First-principles data

Calculations on Ta3Be2GaC (P3m1, trigonal) with DFT-r2SCAN yield a volume of 13.7 Å³ per atom.

Calculations on Mg3Zr4NbN8 (R-3m) with DFT-r2SCAN yield a volume of 11.3 Å³ per atom.

Calculations on Ba2LaZnTe2 (P-3m1, trigonal) with DFT-r2SCAN yield a volume of 39.5 Å³ per atom.

Calculations on Ba7Hf(BO3)6 (R-3) with DFT-r2SCAN yield a volume of 15.1 Å³ per atom.

With DFT-r2SCAN, we obtain for AlSi2As (P3m1, trigonal) a volume of 21.5 Å³ per atom.

Calculations on TaW2GeSi5 (P4/nmm, tetragonal) with DFT-r2SCAN yield a volume of 14.0 Å³ per atom.

Calculations on AgSi4As3 (P-43m, cubic) with DFT-r2SCAN yield a volume of 22.2 Å³ per atom.

With DFT-r2SCAN, we obtain for Ca2PtO4 (Pbca, orthorhombic) a volume of 12.7 Å³ per atom.